Computed values

DFT (r2SCAN) run on Pd3Ti2Mg [P4/mmm] finished: 3d-projected electron count per Ti site in the occupied bands = 2.8, mean energy of the filled titanium 3d states measured from the Fermi level = -1.84 eV, 4d-projected electron count per Pd site in the occupied bands = 9.3, mean energy of the filled palladium 4d states measured from the Fermi level = -3.70 eV
DFT (r2SCAN) run on Al2AuIr2CrTi2 [P-4m2] finished: DOS at E_F with SOC = 0.47 per eV per atom
DFT (r2SCAN) run on MoTa4As4 [I4/m] finished: imaginary part of the interband dielectric function at 3 eV = 15, imaginary part of the interband dielectric function at 5 eV = 11
DFT (r2SCAN) run on PuTh3O8 [R-3m] finished: abs(m_spin) on Pu (SOC) = 3.50 Bohr magnetons, net μ_spin (SOC) = 3.85 μB per formula unit
r²SCAN+rVV10 run on IrLa3S2 [I4/mmm] finished: volume-specific absorption cross-section σ_abs/V of a small sphere in H₂O (400–700 nm) = 14 μm²/μm³, volume-specific absorption cross-section σ_abs/V of a small sphere in H₂O (700–1350 nm) = 14 μm²/μm³
r²SCAN+rVV10 run on La6ScTe8 [R-3] finished: mean energy of the filled tellurium 5s states measured from the Fermi level = -12.06 eV, 5p-projected electron count per Te site in the occupied bands = 4.4, mean energy of the filled tellurium 5p states measured from the Fermi level = -3.76 eV
DFT (r2SCAN) run on Zn2Au3Cu2 [C2/m] finished: C11 = 185 GPa, C12 = 127 GPa, C13 = 127 GPa, C22 = 199 GPa, C23 = 87.7 GPa, C33 = 162 GPa
DFT (r2SCAN) run on RhCdTeO6 [P-31c] finished: abs(m_spin) on Rh (SOC) = 0.48 Bohr magnetons, net μ_spin (SOC) = 0.99 μB per formula unit
r²SCAN+rVV10 run on Na2CeMgTe4 [P2/m] finished: splitting of the top two valence bands = 0.02 eV
DFT (r2SCAN) run on PbNa4S4 [P-421c] finished: mean Bader basin volume V_Bader of Na = 10.2 Å^3, mean Bader basin volume V_Bader of Pb = 22.9 Å^3, mean Bader basin volume V_Bader of S = 38.5 Å^3
r²SCAN+rVV10 run on K2Fr2OI2 [I4/mmm] finished: splitting of the top two valence bands = 0.00 eV
r²SCAN+rVV10 run on BeMg2Cl6 [C2/c] finished: Be NQCC (absolute value) = 0.072 MHz, Be NQR frequency ν_NQR (highest line) = 0.037 MHz
DFT (r2SCAN) run on TlCd3C4O12 [R32] finished: 6s-projected electron count per Tl site in the occupied bands = 1.4, DOS-weighted average of E − E_VBM over occupied Tl 6s states = -3.63 eV, 6p-projected electron count per Tl site in the occupied bands = 0.7, DOS-weighted average of E − E_VBM over occupied Tl 6p states = -5.30 eV, 4d-projected electron count per Cd site in the occupied bands = 10, DOS-weighted average of E − E_VBM over occupied Cd 4d states = -7.11 eV
DFT (r2SCAN) run on SnIn2Ca3 [Cmmm] finished: width of the hyperbolic frequency range = 0.08 eV, mean imaginary dielectric constant ε₂ due to interband transitions at wavelengths of 800 to 2500 nm = 47
DFT (r2SCAN) run on Hf3Ni2Ge3 [Cmcm] finished: calculated band gap including spin-orbit coupling = 0.00 eV
r²SCAN+rVV10 run on CmBr2Cl [Pm] finished: volume per atom = 27.6 A^3/atom
DFT (r2SCAN) run on sulvanite NbCu3Se4 [P-43m] finished: bulk modulus B = 38 GPa
DFT (r2SCAN) run on Zn2PdRh [Fm-3m] finished: intensity reflection coefficient at 450 nm = 48 %, intensity reflection coefficient at 550 nm = 56 %, intensity reflection coefficient at 633 nm = 52 %, intensity reflection coefficient at 650 nm = 53 %
DFT (r2SCAN) run on CrCu4Se4 [I-42m] finished: d ln M/d ln V = 0.35, K = 66.9 GPa
DFT (r2SCAN) run on LiZrCoGe [F-43m] finished: calculated band gap = 1.33 eV
DFT (r2SCAN) run on YPt8Sb2 [C2/m], 121Sb Mössbauer spectrum finished: Sb Mössbauer shift δ (w.r.t. InSb) = 2.36 mm/s, e²qQ for Sb = 2.06 mm/s, V_zz(Sb) = -4.69 ×10²¹ V/m², Sb quadrupolar asymmetry parameter η_Q = 0.11
DFT (r2SCAN) run on V2Ru3Ga [P4/mmm] finished: imaginary part of the interband dielectric function at 0.5 eV = 28, imaginary part of the interband dielectric function at 0.75 eV = 26, imaginary part of the interband dielectric function at 1 eV = 26, imaginary part of the interband dielectric function at 1.25 eV = 25, imaginary part of the interband dielectric function at 1.5 eV = 29, imaginary part of the interband dielectric function at 2 eV = 44
DFT (r2SCAN) run on SnGa6 [P4/nbm] finished: volume-specific absorption cross-section σ_abs/V of a small sphere in H₂O (400–700 nm) = 3.4 μm²/μm³, volume-specific absorption cross-section σ_abs/V of a small sphere in H₂O (700–1350 nm) = 1.1 μm²/μm³
r²SCAN+U run on FeNa2TeO6 [R3] finished: mean Bader basin volume V_Bader of Na = 8.2 Å^3, mean Bader basin volume V_Bader of Fe = 7.2 Å^3, mean Bader basin volume V_Bader of Te = 8.7 Å^3, mean Bader basin volume V_Bader of O = 15.0 Å^3
DFT (r2SCAN) run on AlPdIrMn [I-4m2] finished: width of the hyperbolic frequency range = 0.00 eV, mean imaginary dielectric constant ε₂ due to interband transitions at wavelengths of 800 to 2500 nm = 35
DFT (r2SCAN) run on CuPd2Mn [Fm-3m] finished: Mn 3d projected DOS at the Fermi level (states/eV per Mn atom) = 0.17, Pd 4d projected DOS at the Fermi level (states/eV per Pd atom) = 0.069, Cu 3d projected DOS at the Fermi level (states/eV per Cu atom) = 0.078
DFT (r2SCAN) run on Al5Mg7Ca [Imm2] finished: 3p-projected electron count per Al site in the occupied bands = 3.0, mean energy of the filled aluminum 3p states measured from the Fermi level = -3.14 eV
DFT (r2SCAN) run on Pt3Mg5 [I4/mcm] finished: volume per atom = 17.4 A^3/atom
DFT (r2SCAN) run on Ba2MgAg4Sn3 [P-4m2] finished: bulk modulus B = 52 GPa
DFT (r2SCAN) run on Cu2LaSr3O8 [Amm2] finished: mean Bader basin volume V_Bader of Sr = 15.8 Å^3, mean Bader basin volume V_Bader of La = 18.2 Å^3, mean Bader basin volume V_Bader of Cu = 7.1 Å^3, mean Bader basin volume V_Bader of O = 12.8 Å^3
r²SCAN+rVV10 run on C9H7NO4Zn [C2/c] finished: Pugh's ratio B/G = 2.03, speed of longitudinal sound waves = 5.32 km s⁻¹, v_t = 2.90 km s⁻¹, average sound velocity = 3.23 km s⁻¹, Debye temperature T_D = 464 K, minimum lattice thermal conductivity κ_min = 1.4 W/m·K
DFT (r2SCAN) run on HfTi2Ga [P4/mmm] finished: calculated band gap = 0.00 eV